{"formula": "4H-SiC", "case": "vanadium atom occupying a Si lattice site neighboring a P atom occupying a Si lattice site, 4H polytype, charge 0, spin 1, on the quasi-cubic site of Si and the quasi-cubic site of Si, about C1 symmetry, nucleus: Si with 4 C at 1.85 to 1.90 Å, 3.09 Å from the atom with the most spin", "xc": "PBEsol on HSE06 geometries", "remark": "the isotropic part lacks core polarization", "isotropic ²⁹Si hyperfine coupling a [MHz]": -21.6, "axial ²⁹Si hyperfine coupling b (A∥ = a + 2b) [MHz]": -1.18}